Calculated properties

NbTiC2 [Pmmn] by HSE06 hybrid DFT (remark: without LO-TO splitting) → top optical phonon 668 cm⁻¹
cubic AgLaMg2 [F-43m] by optB86b-vdW (remark: without LO-TO splitting) → top optical phonon 219 cm⁻¹
trigonal Ga2InN2As [P3m1], external pressure of 5 GPa by DFT (PBEsol) (remark: without LO-TO splitting) → top optical phonon 651 cm⁻¹
orthorhombic Ru5Ta [Cmmm], with the lattice vectors of TaNi5 by DFT (PBEsol) (remark: without LO-TO splitting) → top optical phonon 346 cm⁻¹
tetragonal BaNa2P2 [I4/mmm] by DFT (PBEsol) (remark: without LO-TO splitting) → top optical phonon 399 cm⁻¹
monoclinic Sn2Ga [C2/m] by PET-OMat-S (machine-learned potential) (remark: without LO-TO splitting) → top optical phonon 116 cm⁻¹
antifluorite rubidium oxide by r2SCAN meta-GGA (remark: without LO-TO splitting) → top optical phonon 179 cm⁻¹
tetragonal IrBaGe [P4/nmm], +3% equibiaxial strain in (001) by HSE06 hybrid DFT (remark: doubtful: it relaxed to a cell whose proportions differ from the given one's by over 8%; without LO-TO splitting) → top optical phonon 225 cm⁻¹